First-principles data

compound  symmetry  case  functional  remark  result
ordered Ga0.75Al0.25P  No. 160  -  r2SCAN+rVV10  -  directional harmonic mean hole mass ⟨1/mh*⟩⁻¹ 0.277 mₑ
ordered ScAl1.5In1.5O6  No. 146  -  PBEsol  doubtful  directional harmonic mean hole mass ⟨1/mh*⟩⁻¹ 3.760 mₑ
ordered CdS0.125Se0.875  No. 6  under +1.5% shear between [100] and [010]  PBE  -  directional harmonic mean hole mass ⟨1/mh*⟩⁻¹ 0.216 mₑ
ordered W0.5Mo0.5Te2  No. 12  uniaxially strained by +0.75% along [010]  rev-vdW-DF2  doubtful  directional harmonic mean hole mass ⟨1/mh*⟩⁻¹ 1.468 mₑ
Ca3ReH7  P63/mmc  -  PBE  doubtful  directional harmonic mean hole mass ⟨1/mh*⟩⁻¹ 1.951 mₑ
CCaFKO3  No. 187  -2% equibiaxial strain in (0001)  revTPSS  doubtful  directional harmonic mean hole mass ⟨1/mh*⟩⁻¹ 1.353 mₑ
ordered Ga0.75Al0.25N  No. 8  -  optB88-vdW  -  directional harmonic mean hole mass ⟨1/mh*⟩⁻¹ 0.460 mₑ
CdS2SeZn2  No. 156  -2.4% equibiaxial strain in (0001)  PBE+D3(BJ)  -  directional harmonic mean hole mass ⟨1/mh*⟩⁻¹ 0.343 mₑ
LaNaO6Zr2  No. 25  -  PBE  doubtful  directional harmonic mean hole mass ⟨1/mh*⟩⁻¹ 1.855 mₑ
O5Ta2  No. 59  +2.25% biaxial strain parallel to (010), zero out-of-plane strain  PBE  -  directional harmonic mean hole mass ⟨1/mh*⟩⁻¹ 2.529 mₑ; energy relative to the unstrained structure 16.09 meV per atom; mean in-plane stress (negative in compression) 7.772 GPa
ordered GeS0.125Se0.375Te0.5  No. 6  -  LDA  -  directional harmonic mean hole mass ⟨1/mh*⟩⁻¹ 0.272 mₑ
ordered GaSe0.5S0.5  No. 187  -  PBE+D4  -  directional harmonic mean hole mass ⟨1/mh*⟩⁻¹ 0.288 mₑ
Se2Si  No. 72  at the lattice parameters of SiS2  PBE+D3(BJ)  -  directional harmonic mean hole mass ⟨1/mh*⟩⁻¹ 1.038 mₑ
HfZrGe2O8  I-4  -0.75% biaxial strain in the (001) plane  PBEsol  doubtful  directional harmonic mean hole mass ⟨1/mh*⟩⁻¹ 1.397 mₑ
BaMgNNa2O8P  No. 143  uniaxially strained by +2.4% along [11-20]  PBE  doubtful  directional harmonic mean hole mass ⟨1/mh*⟩⁻¹ 3.566 mₑ
Y2ScGaN4  P4mm  -  PBEsol  doubtful: the gap is so narrow that the bands may be inverted  directional harmonic mean hole mass ⟨1/mh*⟩⁻¹ 0.352 mₑ
CuC5N3H4S  No. 4  +1% biaxial strain parallel to (001), zero out-of-plane strain  PBE+D3(BJ)  doubtful  directional harmonic mean hole mass ⟨1/mh*⟩⁻¹ 1.868 mₑ
tetragonal O3W  No. 129  -  PBE  doubtful  directional harmonic mean hole mass ⟨1/mh*⟩⁻¹ 1.606 mₑ
cubic HfO3Sr  No. 221  -  rSCAN  doubtful  directional harmonic mean hole mass ⟨1/mh*⟩⁻¹ 1.244 mₑ
ordered Mg2Sn0.5Si0.5O4  No. 216  -  PBEsol  -  directional harmonic mean hole mass ⟨1/mh*⟩⁻¹ 3.027 mₑ
TlRbH2  P4/mmm  -  PBE  -  directional harmonic mean hole mass ⟨1/mh*⟩⁻¹ 0.429 mₑ; G_VRH 6.92 GPa; aggregate Young's modulus Y (VRH) 18.46 GPa; stiffness matrix element C11 50.48 GPa; stiffness matrix element C12 2.95 GPa
BiF3  No. 62  -  PBE  doubtful  directional harmonic mean hole mass ⟨1/mh*⟩⁻¹ 2.523 mₑ
Cd4SeTe3  I-42m  on the lattice of Hg4SeTe3  r2SCAN  -  directional harmonic mean hole mass ⟨1/mh*⟩⁻¹ 0.208 mₑ
AlAs2B4N3  No. 8  -  r2SCAN+rVV10  -  directional harmonic mean hole mass ⟨1/mh*⟩⁻¹ 0.473 mₑ